Formula	Space group	Functional	Result
Mg14ZnSb	Amm2	r2SCAN	unscreened plasma energy of free electrons 4.59 eV; least unscreened plasma energy over polarisations 4.27 eV; lowest plasmon 11.58 eV; plasmonic quality −ε1/ε2 at 633 nm 1.9; sunlight absorbed by an opaque piece 15 %; daylight through a 10 nm film 19 %
ZrTi3As4	P3m1, #156	r2SCAN	wavelength (dip in reflectance) 460 nm; reflectance (dip in reflectance) 42 %
BaSr3Mg8	P3m1, #156	r2SCAN	states at the Fermi level 0.73 per eV per atom
Sr3Ru4O12	I4/mmm	HSE06	calculated band gap 0.00 eV
Ca2Co5Ge4	Fmmm, #69	r2SCAN	nearest neighbours (Co–Ge) 2.27 Å; nearest neighbours (Ca–Ge) 3.12 Å
Sm2Si2O7	P2_1/c, #14	r2SCAN	bulk modulus 115 GPa
Ag3PuBr7	Cm, #8	HSE06	calculated least direct gap 1.13 eV
Ra2YbBiO6	Fm-3m	r2SCAN	mean Bader charge (Ra) 1.62 e; mean Bader charge (Yb) 2.14 e; mean Bader charge (Bi) 2.57 e; mean Bader charge (O) -1.33 e